{"formula": "FeCoPt2", "sg": "Cm", "xc": "SevenNet-l3i5 (machine-learned potential)", "remark": "without LO-TO splitting", "highest optical phonon frequency at Γ [cm^-1]": 302}
{"formula": "Y3NiIn2Ga3", "sg": "P31m", "case": "Cd on the Ga site, 1 in 9", "xc": "r²SCAN", "substitution energy [eV]": 0.37}
{"formula": "MgPd3Au3", "sg": "P63/m", "case": "(0001) surface, 9.3 Å film", "xc": "vdW-DF3-opt2", "density of electronic states g(E) within roughly 0.2 eV on either side of the Fermi level [states/eV per atom]": 0.276}
{"formula": "ZnTe", "sg": "P6422", "case": "Re substituting for Zn, 1 in 12", "xc": "vdW-DF-cx", "total spin moment m_s of the cell [μB]": 1, "largest local magnetic moment (spin contribution) [μB]": 0.762}
{"formula": "Hf8C3N3S2", "sg": "P-3m1", "xc": "mBEEF", "density of electronic states g(E) within roughly 0.4 eV on either side of the Fermi level [states/eV per atom]": 0.278}
{"formula": "Ir3Co4Pt", "sg": "P4mm", "xc": "optB88-vdW", "density of electronic states g(E) within roughly 0.4 eV on either side of the Fermi level [states/eV per atom]": 1.347, "spin polarisation near the Fermi level [%]": -15.81, "largest local magnetic moment (spin contribution) [μB]": 1.628}
{"formula": "HfScZr6Sb4P4", "sg": "Cm", "xc": "BEEF-vdW", "density of electronic states g(E) within roughly 0.4 eV on either side of the Fermi level [states/eV per atom]": 0.407}
{"formula": "PdAuNiSn2", "sg": "P3m1", "case": "(11-20) surface, 8.7 Å film", "xc": "r²SCAN", "remark": "doubtful", "density of electronic states g(E) within roughly 0.2 eV on either side of the Fermi level [states/eV per atom]": 0.496}